Calculated properties

Task: estimate the r²SCAN result for Al2Fe2N (P-4m2, No. 115).
Answer: magnetic moment 1.0 μB per atom

Q: What does HSE give for MgZnAl2GeTe3 (Pmc21)?
A: The magnetic moment is 0.0 μB per atom.

Q: What does r²SCAN give for YScGa (I4/mmm)?
A: The magnetic moment is 0.0 μB per atom.

Task: estimate the r²SCAN result for BMg2 (P-3m1, No. 164).
Answer: magnetic moment 0.0 μB per atom

Task: estimate the r²SCAN result for B4HfNb (R-3m, No. 166).
Answer: magnetic moment 0.0 μB per atom

Task: estimate the r²SCAN result for B6Nb2SiTi2 (P-6m2, No. 187).
Answer: magnetic moment 0.0 μB per atom

Q: What does r2SCAN+U give for As8CaCo3O16 (P-4n2, No. 118)?
A: The magnetic moment is 0.0 μB per atom.

Q: What does r2SCAN+rVV10 give for MgNY3 (Pm-3m, No. 221)?
A: The magnetic moment is 0.0 μB per atom.